crystal; case; method; remark; energy of the Cl–vacancy complex on Rh sites above the most stable Cl configuration there [eV]
interphase-boundary diffusion of Cl along coincidence-matched Rh(111)/O-terminated α-quartz SiO₂(0001); 13:4 coincidence cell, rotation angle 13.9°, SiO₂ strained by -1.5% and -1.5%; RPBE; "the same calculation in r2SCAN missed its lab check; an idealized interface; may depend on the cell's width"; 0.00